DFT results

With revTPSS, we obtain for the (010) face of Hg2 Mg1 S3 [Imm2] (12.3-Å-thick slab) a calculated lowest direct bandgap of 1.273 eV.
With PBEsol, we obtain for CaFePC [P4/nmm] a mean atomic volume of 14.0 Å³ per atom.
With HSEsol, we obtain for Nb at the Zr position in Mn1 V3 Zr2 [R-3m] (substitution level 1/8) a density of states within about 0.4 eV of the Fermi energy of 0.779 states/eV per atom.
Calculations on a 2D slab of Br1 Cl1 Zr1 [R3m] (1 layer thick) with BEEF-vdW yield an electron band mass of 0.94 m0.
With HSE06, we obtain for the (110) face of B1 Co2 Ni1 [I-4] (11.8-Å-thick slab) (remark: doubtful: it includes the strain energy of another functional's geometry) a surface energy γ of 1.88 J m-2.
Calculations on a neutral Si-site vacancy (site 5 of 6) in C6 Ge1 Si6 Sn1 [Cm] (supercell size: 28 atoms) with HSE06 yield a density of states within about 0.4 eV of the Fermi energy of 0.009 states/eV per atom.
With optB88-vdW, we obtain for Ag at the Pt position (11-fold site) in Pt7 Si2 Zn1 [I4/mmm] (substitution level 1/21) (remark: doubtful: it includes the strain energy of another functional's geometry) a ΔE_sub of 0.70 eV.
Calculations on Mn at the Cu position in Ag1 Cu2 P1 S4 [Pmn2_1] (substitution level 1/8) with HSE06 yield a calculated widest band gap in the vicinity of the Fermi level of 1.099 eV, a calculated HOMO-LUMO energy gap ΔEHL of 1.099 eV, a total spin magnetic moment of the cell of 4 μ_B and a largest single-site spin moment (m_max) of 4.246 μ_B.
Calculations on Si at the Al position (site 1 of 2) in Al4 Cu2 Ni1 Ru1 [Amm2] (substitution level 1/16) with r²SCAN yield a density of states within about 0.4 eV of the Fermi energy of 0.307 states/eV per atom.
With r²SCAN+D3(BJ), we obtain for Au3 Br1 Cl2 Te6 [P1] an arithmetic mean of the Voigt and Reuss shear moduli of 12.40 GPa, a Hill-averaged Young's modulus of 33.42 GPa, an ω_max(Γ) of the simulation cell of 176.0 1/cm, an excess enthalpy over a mechanical mixture of Cm AuTe2Cl and Cm AuTe2Br of 1.838 meV per atom, a νH of 0.348 and a polycrystalline longitudinal sound velocity of 2.708 km/s.
With PBEsol, we obtain for the (100) face of Ag1 Al1 Zr2 [I4/mmm] (4.3-Å-thick slab) a density of states within about 0.2 eV of the Fermi energy of 1.741 states/eV per atom.
Calculations on Cd at the Ir position in tetragonal VIr (substitution level 1/16) with BEEF-vdW yield a density of states within about 0.4 eV of the Fermi energy of 0.974 states/eV per atom.
With LDA, we obtain for a (10-10)-oriented film of Au6 Ba1 Sr2 (approximately 7 Å in thickness, {11-20}-oriented in the parent hexagonal frame, silver in place of the outermost gold) a workfunction of 3.77 eV.
With r²SCAN, we obtain for a neutral Sr vacancy (next to 3 Ca and 9 Sr) in Sr3Ca5 [R-3m] (32-atom cell, Ca-rich) an energy of formation of 1.14 eV.
Calculations on 1T-TaS2 [P-3m1] with optB88-vdW yield a density of states within about 0.4 eV of the Fermi energy of 0.488 states/eV per atom.
Calculations on the (110) face of Au1 O1 [I4_1/a] (7.2-Å-thick slab) with r²SCAN yield a mean nearest-neighbour distance of 2.002 Å, a height difference between the highest and lowest nuclei in the film of 6.368 Å and a minimum atomic pair distance r_min of 1.924 Å.